DFT results

crystal	space group	case	method	remark	result
NbWS2Se2	P-6m2	neutral Va_S center, simulation box of 24 atoms	PBE+D3(BJ)	doubtful	density of states within about 0.4 eV of the Fermi level 0.312 states/eV per atom
TaWMo2S5Se3	Pm	-	GFN1-xTB (tight binding)	-	density of states within about 0.4 eV of the Fermi level 0.296 states/eV per atom; shear modulus (Hill average) 28.80 GPa; Young's modulus (Hill average) 73.40 GPa; highest zone-centre vibration of the computed cell 411.5 cm⁻¹; Poisson's ratio (Hill average) 0.274
Hf5Zr2N7	R-3m	-	optB86b-vdW	-	density of states within about 0.4 eV of the Fermi level 0.320 states/eV per atom
RuIr3O8	Cmmm	Bi substituting for Ir (site 2 of 2), 1 in 6	LDA	-	density of states within about 0.4 eV of the Fermi level 0.476 states/eV per atom